{"compound": "wurtzite aluminum nitride", "space_group": "P63mc, #186", "system": "P substituting for N", "method": "DD-RSH-CAM", "remark": "this charge state isn't settled", "distance from the P atom to its nearest neighbour, N (charge +6) [Å]": 1.70, "displacement of the P atom from the lattice site (charge +6) [Å]": 1.64, "distance from the P atom to its nearest neighbour, N (charge +2) [Å]": 1.89, "displacement of the P atom from the lattice site (charge +2) [Å]": 0.45, "distance from the P atom to its nearest neighbour, Al (charge +1) [Å]": 2.21, "displacement of the P atom from the lattice site (charge +1) [Å]": 0.01}
{"compound": "silicon carbodiimide nitride", "space_group": "Aea2, #41", "system": "P substituting for C", "method": "DFT-r2SCAN", "distance from the P atom to its nearest neighbour, N (charge +1) [Å]": 1.49, "displacement of the P atom from the lattice site (charge +1) [Å]": 0.73, "distance from the P atom to its nearest neighbour, N (charge 0) [Å]": 1.53, "displacement of the P atom from the lattice site (charge 0) [Å]": 0.55, "distance from the P atom to its nearest neighbour, N (charge -1) [Å]": 1.57, "displacement of the P atom from the lattice site (charge -1) [Å]": 0.68}
{"compound": "ordered Sc0.125Al0.875N", "space_group": "Cm, #8", "system": "interstitial P, chemically ordered alloy", "method": "DFT-r2SCAN", "remark": "this charge state isn't settled", "distance from the P atom to its nearest neighbour, N (charge +3) [Å]": 1.67, "distance from the P atom to its nearest neighbour, N (charge 0) [Å]": 1.66, "distance from the P atom to its nearest neighbour, N (charge -1) [Å]": 1.66}
{"compound": "Al7BN8", "space_group": "Cm, #8", "system": "P substituting for B, chemically ordered alloy", "method": "DD-RSH-CAM", "remark": "this charge state isn't settled", "distance from the P atom to its nearest neighbour, N (charge +2) [Å]": 1.68, "displacement of the P atom from the lattice site (charge +2) [Å]": 0.04, "distance from the P atom to its nearest neighbour, N (charge 0) [Å]": 1.75, "displacement of the P atom from the lattice site (charge 0) [Å]": 0.06, "distance from the P atom to its nearest neighbour, N (charge -2) [Å]": 1.81, "displacement of the P atom from the lattice site (charge -2) [Å]": 0.50}
{"compound": "InAl7N8", "space_group": "Cm", "system": "interstitial P, an ordered alloy", "method": "DFT-HSE06", "distance from the P atom to its nearest neighbour, N (charge +3) [Å]": 1.64, "distance from the P atom to its nearest neighbour, N (charge +1) [Å]": 1.59, "distance from the P atom to its nearest neighbour, N (charge 0) [Å]": 1.64, "distance from the P atom to its nearest neighbour, N (charge -1) [Å]": 1.71}
{"compound": "h-boron nitride", "space_group": "P63/mmc, #194", "system": "interstitial P", "method": "DD-RSH-CAM", "distance from the P atom to its nearest neighbour, N (charge +3) [Å]": 1.81, "distance from the P atom to its nearest neighbour, N (charge +2) [Å]": 1.84, "distance from the P atom to its nearest neighbour, N (charge +1) [Å]": 1.85, "distance from the P atom to its nearest neighbour, N (charge 0) [Å]": 1.88, "distance from the P atom to its nearest neighbour, N (charge -1) [Å]": 1.87, "distance from the P atom to its nearest neighbour, B (charge -2) [Å]": 1.96}
{"compound": "alpha-Si3N4", "space_group": "P31c", "system": "P on Si's site, on the 6c site with 4 N neighbours at a mean 1.73 Å", "method": "DFT-r2SCAN", "remark": "this charge state isn't settled", "distance from the P atom to its nearest neighbour, N (charge -3) [Å]": 1.72, "displacement of the P atom from the lattice site (charge -3) [Å]": 0.89, "distance from the P atom to its nearest neighbour, N (charge -5) [Å]": 1.90, "displacement of the P atom from the lattice site (charge -5) [Å]": 0.95}